Q: What does DFT (PBEsol) give for Pt3Co4Ge4 (P3m1)?
A: The net moment is 0.14 μB per atom.

Q: What does HSE06 hybrid DFT give for manganese aluminum boride MAB phase ((100)-plane biaxial strain: +2.4%) (remark: doubtful: the cells may be in different spin or electronic states, so their differences needn't come from the stated change)?
A: The net moment is 0.41 μB per atom.

Q: What does r2SCAN meta-GGA give for TiTaO4 (I-4m2) (ε_biax = +1.6% in the (001) plane, all other strains zero)?
A: The net moment is 0.14 μB per atom.

Q: What does r²SCAN-L give for LiIrNiGa (F-43m) (cell parameters taken from MgIrNiGa)?
A: The net moment is 0.00 μB per atom.

Task: estimate the DFT-LDA result for MnZnS2 (P3m1) (opposite spins on successive (10-11) layers).
Answer: net moment 0.00 μB per atom

Q: What does r²SCAN+rVV10 give for CrHfCN (P21/c)?
A: The net moment is 0.69 μB per atom.

Q: What does r²SCAN-L give for Rb2MnFeC6N6 (Fm-3m) (uniaxially strained by +1% along [111], zero transverse strain)?
A: The net moment is 0.06 μB per atom.

Q: What does TASK give for SRO (Imma)?
A: The net moment is 0.40 μB per atom.
Experiment gives SrRuO3 (orthorhombic) a saturation moment per atom of 0.28 μB (low temperature).

Task: estimate the DFT-LDA result for TaTiCo6 (I4mm).
Answer: net moment 0.54 μB per atom

Task: estimate the r²SCAN+rVV10 result for MnN2Se2 (P-3m1).
Answer: net moment 0.60 μB per atom

Task: estimate the r2SCAN meta-GGA result for Sc2IrCo (P4/mmm) (P4/mmm order with 67% unlike pairs).
Answer: net moment 0.09 μB per atom

Task: estimate the DFT-LDA result for Ca2NiO3Br (P4/nmm).
Answer: net moment 0.13 μB per atom